Simulation summary

HfNbC₂ (space group R3̄m, rhombohedral)
functional: time-dependent r2SCAN
main EELS peak energy (TDDFT): 23.4 eV

Cu2Te (space group P63/mmc)
functional: r²SCAN
mass density: 7.99 g/cm³
energy relative to competing phases: 266 meV per atom
atomisation energy per atom: 3.16 eV/atom
D(EF): 0.54 per eV per atom
lab value: Cu2Te (phase not stated): density 7.27 g/cm³, cohesive energy 3.18 eV per atom (heats of formation)

ordered Ba₀.₅Ca₀.₅Ir₂ (space group F4̄3m, cubic), (1 0 0) slab
functional: r²SCAN
workfunction: 2.7 eV

NaLaRh₂O₆ (space group Pmn2₁, orthorhombic)
functional: r²SCAN
maximum local moment m_max: 0.49 μB
magnetic polarization J: 0.20 T
absolute spin polarisation at the Fermi level: 100 %
energy by which FM order is favored over the best competing order: 28 meV per magnetic atom

Ca2Y3Zn2N5 (space group I4/mmm)
functional: r²SCAN
second-highest principal plasma energy divided by the highest: 1
α_sol (flat surface): 68 %
visible light transmission (VLT) at 10 nm film thickness: 64 %
negative of the ratio of the real to the imaginary part of the permittivity at 633 nm: 0.00
reflectance R at λ = 633 nm: 20 %
variation of reflectance R with polarisation at 633 nm: 5 points

Li2B (space group Cmcm)
functional: r²SCAN
width of the hyperbolic energy window: 0.04 eV
chroma C*: 2
CIELAB lightness: 77
CIELAB a*: -1
colour coordinate b*: -2
lowest plasma energy Ep over electric-field directions: 1.84 eV

Y4Zr3O12 (space group P-1), (01-2) surface
functional: r²SCAN
E_surf: 1.0 J/m2

Ag₂HgGeS₄ (space group I4̄, tetragonal)
functional: r²SCAN
formation enthalpy: -0.3 eV/atom

Zn₃InPSe₃ (space group R3m, rhombohedral), temperature: 300
functional: Boltzmann equation in r2SCAN+rVV10
average κ_lat (r2SCAN+vdW, 300 K): 13.6 W/(m K)
300 K lattice thermal conductivity (LTC) in the lowest-κ direction from r2SCAN Boltzmann transport calculations: 11.73 W/(m K)
max-to-min anisotropy ratio of the phonon thermal conductivity at 300 K from r²SCAN BTE calculations: 1.24
mean relative phonon linewidth at 300 K (BTE, r2SCAN): 0.91 %
ratio of coherence conductivity κc to total lattice thermal conductivity κL at 300 K (BTE with the r2SCAN functional): 1.48 %

CaZn₂Al₂Ge₂ (space group P3̄m1, trigonal)
functional: r²SCAN
phonon-limited electrical resistivity at 300 K in the lowest-resistivity direction: 10.74 μΩ·cm
ρ_max/ρ_min over crystal directions: 19.04
electrical resistivity due to phonon scattering at 77 K, calculated with Ziman's formula and the r2SCAN functional: 2.39 μΩ·cm
r2SCAN phonon-limited TCR at 300 K: 0.369 % per K
electron transport lifetime τtr at 300 K (Drude model, r2SCAN): 31.1 fs
unscreened plasma frequency ωp from the r²SCAN functional: 3.16 eV

BiInTe2 (space group R-3m)
functional: r2SCAN+rVV10
shear modulus: 24 GPa
modulus of elasticity in tension: 60 GPa

GeSiS4 (space group P-4m2)
functional: r2SCAN+rVV10
total magnetic moment per atom: 0.0 μB per atom